- Bi1 Rb1 Sr1 (P63/mmc, hexagonal): r²SCAN+rVV10 net spin moment 0.00 μB per atom